Computed values

A (100) film of ZrAu2Al2 (about 8 Å thick, with Ga for the outermost Al) was studied in HSE, where its calculated electronic band gap equals 0.0 eV.